| Formula | Space group | System | Method | Remark | Core-level Hf 4f binding-energy shift (relative to the perfect crystal) [eV] | Initial-state part of the Hf 4f shift (relative to the perfect crystal) [eV] | Final-state (screening) part of the Hf 4f shift (relative to the perfect crystal) [eV] |
|---|---|---|---|---|---|---|---|
| HfSiO4 | I41/amd | F on O's site next to a vacancy of Si, charge -3, atom: Hf with 7 O at 1.97 to 2.41 Å and 1 F at 2.21 Å, 2.2 Å from the defect | r2SCAN ΔSCF | such values missed their lab check, which had only other elements; the frozen core may make Hf's shifts 10 to 20% too large | -1.21 | -1.25 | 0.04 |